{"formula": "o-HfO2", "sg": "Pca21", "case": "point defect Mg_Hf, charge -1, spin 1/2, about C1 symmetry, nucleus: Hf with 7 O at 2.02 to 2.24 Å, 2.24 Å from the atom with the most spin", "xc": "DFT-HSE06", "remark": "this charge is never the stable one; the electron may be partly the host's own", "integrated spin magnetization in the atom's Voronoi volume [electrons]": -0.010, "p-orbital spin population in the atom's PAW sphere [electrons]": -0.001, "N_d↑ − N_d↓ in the atom's PAW sphere [electrons]": -0.010}
{"formula": "monoclinic O2Zr", "case": "Al_Zr–C_O center, charge +2, spin 1/2, on the O site with 3 Zr at a mean 2.09 Å, about C1 symmetry, nucleus: C with 2 O at 1.34 to 1.38 Å, 1 Al at 1.94 Å and 1 Zr at 2.63 Å, part of the defect and with the most spin", "xc": "r2SCAN on HSE06 geometries", "integrated spin magnetization in the atom's Voronoi volume [electrons]": 0.518}